Computed values

crystal & case & method & remark & result \\
\hline
wurtzite Al0.67Sc0.33N alloyed with Y at 8.33% of the cation sites & (0001) film, equibiaxial strain -1%, one SQS realization (Al28Sc16Y4N48), single polarization domain & r²SCAN+rVV10 & this method missed its lab check & piezoelectric charge constant d33,f of a clamped film, perpendicular to the film plane 10.55 pm/V \\
Hf0.5Zr0.5O2:Ga (Pca2₁, 12.5% cation-site substitution, 3.12% of O sites vacant for charge balance) & (111) layer strained biaxially by +2%, random alloy modelled by a single Hf14Zr14Ga4O62 SQS, no domain walls, long axis as 1 and polarization direction as 3, fluorite taken as the nonpolar reference & DFT-r2SCAN & not checked against measurements; the polar phase is strongly distorted & piezoelectric charge constant d33,f of a clamped film, perpendicular to the film plane 0.61 pm/V \\
ZrO2:Nd (Pca2₁, 6.25% cation-site substitution, 1.56% of O sites vacant for charge balance) & (001) layer strained biaxially by +2%, random alloy modelled by a single Zr30Nd2O63 SQS, no domain walls, long axis as 1 and polarization direction as 3, fluorite taken as the nonpolar reference & DFT-PBEsol & not checked against measurements & piezoelectric charge constant d33,f of a clamped film, perpendicular to the film plane -6.89 pm/V \\
ZrO2:Lu (Pca2₁, 6.25% cation-site substitution, 1.56% of O sites vacant for charge balance) & (111) layer strained biaxially by 0%, random alloy modelled by a single Zr30Lu2O63 SQS, no domain walls, long axis as 1 and polarization direction as 3, fluorite taken as the nonpolar reference & r²SCAN+rVV10 & not checked against measurements & piezoelectric charge constant d33,f of a clamped film, perpendicular to the film plane -1.63 pm/V \\
wurtzite-type AlN with magnesium substituted on 8.33% and hafnium on 8.33% of the cation sites & (0001) film, equibiaxial strain -3%, one SQS realization (Al40Mg4Hf4N48), single polarization domain & DFT (LDA) & the same calculation in r2SCAN+rVV10 missed its lab check & piezoelectric charge constant d33,f of a clamped film, perpendicular to the film plane 3.78 pm/V \\
wurtzite-type AlN with magnesium substituted on 16.7% and silicon on 16.7% of the cation sites & (0001) film, equibiaxial strain -2%, one SQS realization (Al32Mg8Si8N48), single polarization domain & DFT-PBEsol & the same calculation in r2SCAN+rVV10 missed its lab check & piezoelectric charge constant d33,f of a clamped film, perpendicular to the film plane 3.07 pm/V \\
Hf0.5Zr0.5O2 in the polar orthorhombic Pca2_1 structure with V replacing 12.5% of the cations and 3.12% of the cation sites left empty for charge compensation & zero stress, single Zr14Hf13V4O64 SQS, single domain, axis 1 ∥ long axis, axis 3 ∥ P (fluorite reference) & DFT-HSE06 & not checked against measurements; the polar phase is strongly distorted & clamped-film piezoelectric coefficient d33,f along c -6.44 pm/V \\
wurtzite GaN alloyed with Y at 33.3% of the cation sites & (0001) film, equibiaxial strain -1%, one SQS realization (Ga32Y16N48), single polarization domain & DFT-r2SCAN & the same calculation in r2SCAN+rVV10 missed its lab check & piezoelectric charge constant d33,f of a clamped film, perpendicular to the film plane 6.88 pm/V \\
wurtzite Al0.67Sc0.33N with Ga on 8.33% of the cation sites & (0001) film at -3% biaxial strain, one quasi-random Al28Sc16Ga4N48 cell, single domain & DFT-r2SCAN & the same calculation in r2SCAN+rVV10 missed its lab check & piezoelectric charge constant d33,f of a clamped film, perpendicular to the film plane 4.50 pm/V \\
wurtzite ZnO alloyed with Be at 8.33% of the cation sites & (0001) film, equibiaxial strain +1%, one SQS realization (Zn44Be4O48), single polarization domain & DFT-r2SCAN & the same calculation in r2SCAN+rVV10 missed its lab check & piezoelectric charge constant d33,f of a clamped film, perpendicular to the film plane 6.40 pm/V \\
polar orthorhombic (Pca21) HfO2 with Ti on 12.5% of the cation sites & (001) layer strained biaxially by -2%, random alloy modelled by a single Hf28Ti4O64 SQS, no domain walls, long axis as 1 and polarization direction as 3, fluorite taken as the nonpolar reference & DFT (LDA) & not checked against measurements & piezoelectric charge constant d33,f of a clamped film, perpendicular to the film plane -1.82 pm/V \\
w-AlN with 6.25% Si and 2.08% compensating vacancies on the cation sublattice & (0001) film, equibiaxial strain -1%, one SQS realization (Al44Si3N48), single polarization domain & DFT (LDA) & the same calculation in r2SCAN+rVV10 missed its lab check & piezoelectric charge constant d33,f of a clamped film, perpendicular to the film plane 3.80 pm/V \\
wurtzite Al0.67Sc0.33N with La on 16.7% of the cation sites & (0001) film at -1% biaxial strain, one quasi-random Al24Sc16La8N48 cell, single domain & DFT (LDA) & the same calculation in r2SCAN+rVV10 missed its lab check & piezoelectric charge constant d33,f of a clamped film, perpendicular to the film plane 10.93 pm/V \\
wurtzite-type AlN with calcium substituted on 8.33% and silicon on 8.33% of the cation sites & (0001) film, equibiaxial strain +2%, one SQS realization (Al40Ca4Si4N48), single polarization domain & r²SCAN+rVV10 & this method missed its lab check & piezoelectric charge constant d33,f of a clamped film, perpendicular to the film plane 6.69 pm/V \\
wurtzite-type AlN with calcium substituted on 16.7% and silicon on 16.7% of the cation sites & (0001) film, equibiaxial strain -2%, one SQS realization (Al32Ca8Si8N48), single polarization domain & DFT-PBEsol & the same calculation in r2SCAN+rVV10 missed its lab check; functionals disagree widely & piezoelectric charge constant d33,f of a clamped film, perpendicular to the film plane 2.60 pm/V \\
cation-deficient wurtzite Al0.75Sc0.25N with 2.08% of cation sites vacant to compensate O on 6.25% of anion sites & (0001) film, equibiaxial strain -1%, one SQS realization (Al35Sc12N45O3), single polarization domain & DFT-PBEsol & the same calculation in r2SCAN+rVV10 missed its lab check & piezoelectric charge constant d33,f of a clamped film, perpendicular to the film plane 7.51 pm/V \\
polar orthorhombic (Pca21) Hf0.5Zr0.5O2 with Ti on 6.25% of the cation sites & (001) layer strained biaxially by +1%, random alloy modelled by a single Hf15Zr15Ti2O64 SQS, no domain walls, long axis as 1 and polarization direction as 3, fluorite taken as the nonpolar reference & DFT-r2SCAN & not checked against measurements & piezoelectric charge constant d33,f of a clamped film, perpendicular to the film plane -5.36 pm/V \\
wurtzite AlN alloyed with Sc at 50% of the cation sites & (0001) film, equibiaxial strain -3%, one SQS realization (Al24Sc24N48), single polarization domain & DFT-r2SCAN & not checked against measurements & piezoelectric charge constant d33,f of a clamped film, perpendicular to the film plane 10.66 pm/V \\
wurtzite-type AlN with zinc substituted on 8.33% and titanium on 8.33% of the cation sites & (0001) film, equibiaxial strain +1%, one SQS realization (Al40Zn4Ti4N48), single polarization domain & DFT (LDA) & the same calculation in r2SCAN+rVV10 missed its lab check & piezoelectric charge constant d33,f of a clamped film, perpendicular to the film plane 7.62 pm/V \\
wurtzite-type AlN with calcium substituted on 16.7% and zirconium on 16.7% of the cation sites & (0001) film, equibiaxial strain +1%, one SQS realization (Al32Ca8Zr8N48), single polarization domain & DFT (LDA) & the same calculation in r2SCAN+rVV10 missed its lab check & piezoelectric charge constant d33,f of a clamped film, perpendicular to the film plane 12.47 pm/V \\
wz-GaN & (0001) film, -3% biaxial strain, single-domain & DFT (LDA) & not checked against measurements & piezoelectric charge constant d33,f of a clamped film, perpendicular to the film plane 1.10 pm/V \\
wurtzite-type AlN with zinc substituted on 16.7% and hafnium on 16.7% of the cation sites & (0001) film, equibiaxial strain -2%, one SQS realization (Al32Zn8Hf8N48), single polarization domain & DFT-PBEsol & the same calculation in r2SCAN+rVV10 missed its lab check & piezoelectric charge constant d33,f of a clamped film, perpendicular to the film plane 5.86 pm/V \\
wurtzite AlN alloyed with Lu at 8.33% of the cation sites & (0001) film, equibiaxial strain -2%, one SQS realization (Al44Lu4N48), single polarization domain & DFT (LDA) & the same calculation in r2SCAN+rVV10 missed its lab check & piezoelectric charge constant d33,f of a clamped film, perpendicular to the film plane 3.74 pm/V \\
polar orthorhombic (Pca21) HfO2 with Sc on 6.25% of the cation sites and compensating vacancies on 1.56% of the O sites & (111) film at +3% biaxial strain, one quasi-random Hf30Sc2O63 cell, single domain, axis 1 the long one and 3 along the polarization as counted from fluorite & r²SCAN+rVV10 & not checked against measurements; functionals disagree widely & piezoelectric charge constant d33,f of a clamped film, perpendicular to the film plane 1.66 pm/V \\